Computed values

Crystal	Functional	Activation barrier Ea for the diffusion jump [eV]
atom of sulfur moving across linkage 27 (Si²⁺-O-Si⁴⁺, bond angle of 161 degrees) in model A of the interface between Si(001) and SiO2	HSE06	1.59